Formula, Symmetry, System, Functional, Remark, Typical Cl–Cl nearest-neighbor distance [Å], Typical distance d(Cl–Si) to the closest Si atom [Å], Typical distance d(Cl–Mo) to the closest Mo atom [Å], Typical Si–Si nearest-neighbor distance [Å], Typical distance d(Si–Mo) to the closest Mo atom [Å], Typical Mo–Mo nearest-neighbor distance [Å]
Mo3Si, Pm-3n, "randomly placed Cl atoms on Mo sites, 6.2 per 100 lattice sites, or 8% of the Mo sites", PBEsol, many defects may have changed form on relaxing, 3.27, 2.52, 2.40, 4.01, 2.62, 2.44